formula & system & method & final N$_{vac}$(Sb) & final N$_{vac}$(Te) & number of displaced atoms remaining (interstitial, off-site or antisite) & number of atoms that replaced another atom of the same element & final distance of the primary recoil atom from its original lattice site [angstrom] \\
\hline
Sb$_2$Te$_3$ & recoil event initiated on the tellurium sublattice, tetradymite-type (R-3m), 3-fold Sb coordination of the PKA, 140 atoms, 0 K, r2SCAN+rVV10 lattice constants, PKA launched ~3° from the reversed direction of one bond, 86° from the nearest PKA→neighbour bond vector, polar angle 122° from c, passing 1.2 Å from the Te atom 3.7 Å along its path, one run with E$_{PKA}$ = 11.9 eV & r2SCAN molecular dynamics & 0.00 & 1 & 2 & 0.00 & 3.5 \\